Computed values

* Sn3S4TeSe in P3m1: GGA-PBE (remark: doubtful: it includes the strain energy of another functional's geometry) energy relative to the composition-weighted average of Sn3S4Se2 and Sn3S4Te2 in their P3m1 forms 0.100 meV atom⁻¹